First-principles data

With PET-OMat-S (machine-learned potential), we obtain for H6LiNa2 (P-62m) an energy of formation of 0.35 eV/atom. Calculations on MoN (P6_3mc) (started as wurtzite) with PW91 (remark: doubtful: it includes the strain energy of another functional's geometry) yield an energy of formation of -0.21 eV/atom. When MoN (phase not stated) is measured, the formation enthalpy is -0.363 eV/atom.